Simulation summary

harmonic transition-state theory on RPBE//rev-vdW-DF2 gives the SiH3CH3* → SiH2CH3* + H* step on Si-terminated NbSi2(10-12) at a CH3O precoverage of 7.8 nm⁻² (surface cell area 1.53 nm²) (remark: the surface itself rearranges; the layer rearranges into a higher form than its reference, and a lower one may exist; the barrier may be far too high, as the top wasn't joined to the reactant; no saddle, as the path falls straight to the products) a log10 of the reactive sticking coefficient at 300 °C, neglecting site blocking by the layer of -24.6.
r2SCAN+rVV10 on rescaled r2SCAN geometries gives a chlorine interstitial (Cl_i) in AlTi2C (space group P63/mmc, No. 194) (ground-state configuration, Cl adjacent to 2 Ti and 3 Al, Cl2 gas as the Cl reservoir) (remark: not checked against measurements) an E_sol (no ZPE) of 0.54 eV and a solution energy including r2SCAN zero-point energy of 0.57 eV.
r2SCAN on rescaled PBEsol geometries predicts that a freestanding 0.8-nm-thick (111)-oriented thin film of Ni (space group Fm-3m, No. 225) (4-atomic-layer-thick film) (remark: this method missed its lab check on elements' work functions) has a work function Φ of 4.90 eV.
rev-vdW-DF2//r2SCAN+rVV10 gives the etch step *Al + *OH + HI(g) → *Al-I + H2O(g) (HI turning OH into H2O) on hydroxylated α-Al2O3(0001) with 5.1 μ1-OH and 5.1 μ-OH per nm² (1.37 nm² surface cell) (remark: not checked against measurements; a higher saddle may lie on the way; the saddle covers only a later part of the step; the saddle covers only part of the step; the saddle may be that of another motion) a reverse activation energy relative to the adsorbed products of 0.22 eV.
rev-vdW-DF2 predicts that the reaction Hf(HBr)N* → HfN* + HBr* on Hf/N-terminated HfN(100) (remark: this method missed its lab check; freeing the products takes more than this barrier; a reactant or product has no intact minimum; further bonds break past the saddle) has an activation energy from the adsorbed reactant of 0.21 eV.
r2SCAN predicts that Li migration by the vacancy mechanism in Mo3Si (space group Pm-3n) (on Mo's site, paired with a vacancy of Mo) (remark: not checked against measurements) has a solute–vacancy binding energy (positive = attractive) of 0.17 eV.
HSE06 predicts that a boron interstitial (B_i) in 2H-WS2 (remark: this charge state isn't settled) has a shortest B–S separation, defect charge -2 of 1.71 angstrom.
r2SCAN gives a Ga atom (bonded to 4 O; to 5 O without the defect; 3.18 Å from the defect) at interstitial H (charge -1; as a hydroxyl; nearest metals Zn at 2.4 Å, Zn at 2.5 Å, In at 2.7 Å, In at 3.0 Å and Zn at 3.1 Å) in amorphous 5:1:3 indium-gallium-zinc oxide (remark: such values missed their lab check; a learned potential made the glass; it may ionize in a larger cell; metals trap two of the electrons, and in HSE06 such forms are almost never as stable as charge +1; the sign means little, as η is near 1) a C_Q (e²qQ/h) of ⁷¹Ga of -11.6 MHz and an asymmetry parameter η of the electric field gradient tensor of 0.94.